DFT results

Compound	Space group	Method	Result
AlTaO4	Pbcn	r²SCAN	calculated band gap 3.90 eV
LiMg2Pt	Fm-3m	GGA-PBEsol	logarithmic mean energy of the phonons that couple 14.5 meV; product of λ and the phonons' mean square energy 149 meV²